## In$_5$Tl$_6$AuRb$_6$Cs$_2$ (#148)
r²SCAN+rVV10 results
volumetric mass density: 5.75 g/cc
E$_{hull}$ (compound itself excluded from the hull): 10 meV atom⁻¹
cohesive energy E$_c$: 2.12 eV/atom

## V$_2$NbO$_6$ (#18)
r²SCAN+U results
maximum local moment m$_{max}$: 1.47 μ_B
saturation magnetisation μ_0M_s: 0.36 T
energetic preference for ferromagnetism over the lowest-lying alternative ordering: 3 meV per magnetic atom